{"formula": "InAl5P2As4", "sg": "P3m1, trigonal", "case": "at 2 gigapascals", "xc": "HSE06", "computed direct gap E_g,dir [eV]": 2.021, "directionally averaged hole effective mass (harmonic mean) [m_e]": 0.312}
{"formula": "Sr2ZnH6", "sg": "I4/mmm", "xc": "HSE06", "computed direct gap E_g,dir [eV]": 3.656}
{"formula": "ScGaAlN3", "sg": "P3m1, trigonal", "xc": "LDA", "computed direct gap E_g,dir [eV]": 2.015}
{"formula": "CuBr3", "sg": "R-3m, rhombohedral", "case": "in the AgBr3 lattice", "xc": "HSE06", "computed direct gap E_g,dir [eV]": 0.763}
{"formula": "Ag3InAl2Se6", "sg": "I-4, tetragonal", "case": "at 4 gigapascals", "xc": "TASK", "computed direct gap E_g,dir [eV]": 2.149}
{"formula": "CS14", "sg": "R-3m, rhombohedral", "xc": "HSE06+D3(BJ)", "computed direct gap E_g,dir [eV]": 3.514, "directionally averaged hole effective mass (harmonic mean) [m_e]": 2.251}
{"formula": "Ga2AlB2As5", "sg": "Imm2, orthorhombic", "xc": "PBEsol+D3", "computed direct gap E_g,dir [eV]": 0.449}
{"formula": "As2SeS2O2", "sg": "C2/c, monoclinic", "xc": "r2SCAN+rVV10", "computed direct gap E_g,dir [eV]": 1.318}
{"formula": "C5H4Br2OS2", "sg": "C2/c, monoclinic", "case": "at 4 gigapascals", "xc": "HSE06+D3(BJ)", "computed direct gap E_g,dir [eV]": 3.152, "directionally averaged hole effective mass (harmonic mean) [m_e]": 0.743}
{"formula": "CaSc2Te4", "sg": "I422, tetragonal", "xc": "HSE06", "computed direct gap E_g,dir [eV]": 1.550}
{"formula": "Ba2Pb4TiO8", "sg": "I4/mmm, tetragonal", "xc": "DD-r2SCANH", "computed direct gap E_g,dir [eV]": 1.389, "median optical transition energy [eV]": 5.353}
{"formula": "TiSOCl6", "sg": "P-1, triclinic", "case": "at 1 gigapascals", "xc": "HSE06+D3(BJ)", "computed direct gap E_g,dir [eV]": 3.673}